First-principles data

Formula  Space group  Functional  Calculated band gap [eV]
Mg11Ga18S36  P1, triclinic  HSE  3.7